DFT results

Mn2FeCo [P4/mmm], +2% uniaxial strain parallel to [001]; PBEsol (remark: doubtful); N(E_F): 0.901 states/eV per atom
Mn3Pd3AsP2 [P-62m]; PBE; N(E_F): 0.501 states/eV per atom; spin polarization around the Fermi energy: 4.35 %; maximum site-projected spin moment: 3.634 Bohr magnetons